Simulation summary

B3LYP-D4/C-PCM with no outer waters run on aqueous species Cu(H3SiO4)(H2O)5⁺, octahedral, doublet, ligand bound by 1 O, protonated at O ×3; ligand, in any protonation state: silicate finished: highest harmonic vibrational frequency = 3844 1/cm